DFT results

[rev-vdW-DF2] GaSi2Ge in R3m: volume per atom = 18.5 Å³ per atom
[MACE-MPA-0 (machine-learned potential)] Sr₂RuZnO₆ in I4/m: volume per atom = 12.8 Å³ per atom
[vdW-DF-cx] TiAgInSn in Pmmm: volume per atom = 19.2 Å³ per atom
[r2SCAN meta-GGA] HfPt2Au in I4/mmm, -1% biaxial strain in the (001) plane: volume per atom = 16.5 Å³ per atom
[MACE-MPA-0 (machine-learned potential)] Co4Al3Si in P4/mmm: volume per atom = 11.3 Å³ per atom
[PET-MAD-S 1.6 (machine-learned potential)] InAl₅P₄Sb₂ in P3m1: volume per atom = 24.0 Å³ per atom
[r2SCAN meta-GGA] InAl₂N₃ in I4̄m2, -3% uniaxial strain along [110]: volume per atom = 11.9 Å³ per atom
[HSE06+D3(BJ)] 1T-VSe₂, +0.8% biaxial strain in the (0001) plane: volume per atom = 19.2 Å³ per atom
[TM] Al₂SbAs in P4/mmm, +2.4% uniaxial strain along [110]: volume per atom = 20.7 Å³ per atom
[HSE06 hybrid DFT] NaRhTe2 in R-3m: volume per atom = 25.3 Å³ per atom
[MACE-MPA-0 (machine-learned potential)] Ba₃Zn₂P₄ in C2/m: volume per atom = 26.2 Å³ per atom
[GGA-PBEsol] La3LuO6 in P3m1, at 10 GPa: volume per atom = 14.1 Å³ per atom